First-principles data

crystal; space group; case; method; remark; result
tetragonal RbAgC2; No. 123; -; DFT (PBEsol); -; average volume per atom 26.1 Å³/atom
W2PtIr; Amm2; -; DFT (PBEsol); -; "density of states within about 0.2 eV of the Fermi energy 0.750 states/eV per atom; VRH shear modulus G 157.2 GPa; Young's modulus (Voigt–Reuss–Hill average) 408.2 GPa; Poisson's ratio νH in the Hill approximation 0.299; polycrystalline longitudinal sound velocity 5.110 km/s; transverse acoustic velocity vT in polycrystalline form 2.738 km/s"
trigonal ordered In0.5Ga0.5S0.25Te0.75; No. 156; -; PET-OMAD-S+D3(BJ) (machine-learned potential); -; ΔHf -0.30 eV atom⁻¹
tetragonal LaSc4; No. 139; -; SevenNet-l3i5 (machine-learned potential); -; minimum optical phonon frequency ω_min at the Γ point (imaginary modes negative) 61.45 cm^-1
orthorhombic ordered In0.2Al0.8N; No. 44; -2% biaxial strain in the (001) plane; DFT (PBEsol); without LO-TO splitting; highest phonon wavenumber at q = 0 (without LO–TO splitting) 791 cm^-1
Au2SnCuIn2; C2; -; DFT (PBEsol); without LO-TO splitting; highest phonon wavenumber at q = 0 (without LO–TO splitting) 200 cm^-1
AlInGaBSbAs3; Pm; -; HSE06 hybrid DFT; -; ΔHf -0.18 eV atom⁻¹
orthorhombic ordered Mg0.5Zn0.5Se; No. 31; -; r2SCAN meta-GGA; -; "directional harmonic mean hole mass ⟨1/mh*⟩⁻¹ 0.525 mₑ; frequency of the highest optical mode at Γ in the computed cell 314.8 cm^-1; energy relative to the composition-weighted average of MgSe and ZnSe in their P42/mnm forms 13.34 meV atom⁻¹"